Calculations on ZnCoTe2O6 in P21/c with r2SCAN yield a net spin moment of 0.3 μB per atom.
Calculations on Co5NiAl6 in Immm with HSE06 yield a net spin moment of 0.3 μB per atom.
With HSE06, we obtain for a Rh4CoNi5(100) slab in C2/m (6.4 Å thick layer) (remark: doubtful: the run may have ended in a false, metastable or unconverged electronic or spin state) a net spin moment of 1.3 μB per atom.
With r2SCAN-L, we obtain for WMn2Ga in Fm-3m a net spin moment of 0.2 μB per atom.
With PBEsol, we obtain for Cs2NpBr6 in Fm-3m a net spin moment of 0.3 μB per atom.
Calculations on Sc5CoAg4 in P4/mmm with PBEsol+SOC yield a net spin moment of 0.0 μB per atom.
Calculations on B2 SmTl with HSE06 yield a net spin moment of 2.9 μB per atom.
Calculations on NiAu in P4/nmm with r2SCAN+rVV10 yield a net spin moment of 0.3 μB per atom.
With PBEsol, we obtain for Ca3EuGe2As4 in Cm a net spin moment of 0.7 μB per atom.
With HSE06, we obtain for the (11-20) surface of FePtPdNi in R3m (6.7 Å film) a net spin moment of 1.2 μB per atom.
Calculations on a Mn3B4(100) slab in Immm (5.8 Å thick layer) with HSE06 yield a net spin moment of 1.3 μB per atom.
With r2SCAN, we obtain for a ScCoGe(10-10) slab in P-62m (5.5 Å thick layer) a net spin moment of 0.5 μB per atom.
With r2SCAN, we obtain for a Fe5Ni6Ge(001) slab in Immm (15.7 Å thick layer) a net spin moment of 1.5 μB per atom.
With AM05, we obtain for LaNiO3 in R-3c a net spin moment of 0.0 μB per atom.
Calculations on Co5Ni2 in C2/m with PBEsol yield a net spin moment of 1.3 μB per atom.
Calculations on a MnNiF6(11-20) slab in R-3 (4.9 Å thick layer) with r2SCAN yield a net spin moment of 0.6 μB per atom.
With SCAN, we obtain for SrRuO3 in Imma a net spin moment of 0.0 μB per atom. As measured, SrRuO3 (orthorhombic) has a saturation moment per atom of 0.28 μB (low temperature).
With HSE12, we obtain for the (100) surface of YTiGe in I4/mmm (6.0 Å film) a net spin moment of 0.5 μB per atom.
Calculations on the (11-20) surface of GdCuO2 in R-3m (7.2 Å film) with HLE16 yield a net spin moment of 1.8 μB per atom.
With r2SCAN, we obtain for a Mn3ReO6(010) slab in P21/c (7.8 Å thick layer) (remark: not the ground state; doubtful) a net spin moment of 1.3 μB per atom.
With BEEF-vdW, we obtain for a (110)-oriented film of Hf2Au3Cu (around 7 angstroms thick, outermost gold swapped out for mercury) (remark: doubtful: the run may have ended in a false, metastable or unconverged electronic or spin state) a net spin moment of 0.1 μB per atom.
Calculations on TaMoFe4 in P-3m1 with HSE06 yield a net spin moment of 1.7 μB per atom.
Calculations on a RhNi3(100) slab in I4/mmm (7.1 Å thick layer) with HSEsol (remark: doubtful: the cells may be in different spin or electronic states, so their differences needn't come from the stated change) yield a net spin moment of 1.0 μB per atom.
With PBEsol, we obtain for FePt4 in R-3m a net spin moment of 0.7 μB per atom.
Calculations on a RbCo3O6(010) slab in C2/m (4.2 Å thick layer) with HSE06 yield a net spin moment of 0.6 μB per atom.
With r2SCAN, we obtain for a MnAlB(010) slab in C2/m (4.4 Å thick layer) a net spin moment of 0.7 μB per atom.
Calculations on MnFe3 in P4/mmm with LDA yield a net spin moment of 1.7 μB per atom.
Calculations on BaAgCrTe3 in P21/m with HISS yield a net spin moment of 0.5 μB per atom.
With MVS, we obtain for MnGa3 in P42/mnm a net spin moment of 0.3 μB per atom.
Calculations on the (010) surface of NiWO4 in P21/c (9.3 Å film) with r2SCAN yield a net spin moment of 0.3 μB per atom.
Calculations on a CrPd3Au(001) slab in C2/c (6.8 Å thick layer) with r2SCAN (remark: not the ground state) yield a net spin moment of 0.8 μB per atom.
With r2SCAN, we obtain for a Rh4Co(001) slab in C2/m (5.6 Å thick layer) a net spin moment of 1.2 μB per atom.